## ZrRhAs (#216)
PET-OMat-S (machine-learned potential) results
polycrystalline longitudinal sound velocity: 5.260 km s⁻¹
polycrystalline transverse sound velocity: 2.659 km s⁻¹
Debye characteristic temperature from elastic data: 332.9 K

## ordered LaSe0.25S0.75 (#221)
DFT-PBEsol results
polycrystalline longitudinal sound velocity: 4.870 km s⁻¹
polycrystalline transverse sound velocity: 2.646 km s⁻¹
Debye characteristic temperature from elastic data: 299.9 K

## Y3Sc2GaSe6 (#8)
DFT-PBEsol results
polycrystalline longitudinal sound velocity: 4.758 km s⁻¹
polycrystalline transverse sound velocity: 2.733 km s⁻¹
Debye characteristic temperature from elastic data: 321.8 K

## Fe3Ni4 (#71)
DFT-PBEsol results
polycrystalline longitudinal sound velocity: 6.254 km s⁻¹
polycrystalline transverse sound velocity: 3.377 km s⁻¹
Debye characteristic temperature from elastic data: 509.0 K

## BeZn3Te4 (P-43m)
DFT-PBEsol results
polycrystalline longitudinal sound velocity: 3.989 km s⁻¹
polycrystalline transverse sound velocity: 2.205 km s⁻¹
Debye characteristic temperature from elastic data: 245.7 K

## Ta4SiSe8 (#216)
PET-MAD-S 1.6 (machine-learned potential) results
polycrystalline longitudinal sound velocity: 3.764 km s⁻¹
polycrystalline transverse sound velocity: 1.958 km s⁻¹
Debye characteristic temperature from elastic data: 234.3 K

## Li2AgAsSe3S (Cm)
DFT-PBEsol results
polycrystalline longitudinal sound velocity: 3.305 km s⁻¹
polycrystalline transverse sound velocity: 1.525 km s⁻¹
Debye characteristic temperature from elastic data: 181.1 K

## Cr3Si-type V3Ni
SevenNet-0 (machine-learned potential) results
polycrystalline longitudinal sound velocity: 5.595 km s⁻¹
polycrystalline transverse sound velocity: 2.475 km s⁻¹
Debye characteristic temperature from elastic data: 355.4 K

## TiTaWAl (F-43m)
PET-OMat-S (machine-learned potential) results
polycrystalline longitudinal sound velocity: 4.716 km s⁻¹
polycrystalline transverse sound velocity: 2.167 km s⁻¹
Debye characteristic temperature from elastic data: 285.1 K

## TiRhP (#216)
DFT-HSE06 results
polycrystalline longitudinal sound velocity: 6.654 km s⁻¹
polycrystalline transverse sound velocity: 3.274 km s⁻¹
Debye characteristic temperature from elastic data: 440.0 K

## Mg2Cd2Te3S (Cm)
SOGGA results
polycrystalline longitudinal sound velocity: 3.608 km s⁻¹
polycrystalline transverse sound velocity: 1.680 km s⁻¹
Debye characteristic temperature from elastic data: 180.0 K

## NaSr4B3N6 (#229)
DFT-HSE06 results
polycrystalline longitudinal sound velocity: 5.965 km s⁻¹
polycrystalline transverse sound velocity: 3.383 km s⁻¹
Debye characteristic temperature from elastic data: 451.2 K

## MnAl3 (#69)
DFT-r2SCAN results
polycrystalline longitudinal sound velocity: 7.630 km s⁻¹
polycrystalline transverse sound velocity: 4.599 km s⁻¹
Debye characteristic temperature from elastic data: 629.0 K

## Ga3AlBAs5 (#8)
DFT-PBEsol results
polycrystalline longitudinal sound velocity: 5.363 km s⁻¹
polycrystalline transverse sound velocity: 3.135 km s⁻¹
Debye characteristic temperature from elastic data: 377.4 K

## ordered Al0.25In0.75S (#6)
DFT-r2SCAN results
remark: doubtful: it relaxed to a cell whose proportions differ from the given one's by over 8%
polycrystalline longitudinal sound velocity: 3.428 km s⁻¹
polycrystalline transverse sound velocity: 2.100 km s⁻¹
Debye characteristic temperature from elastic data: 238.1 K

## rock-salt SrS (Fm-3m)
DFT-HSE06 results
polycrystalline longitudinal sound velocity: 5.189 km s⁻¹
polycrystalline transverse sound velocity: 3.084 km s⁻¹
Debye characteristic temperature from elastic data: 336.9 K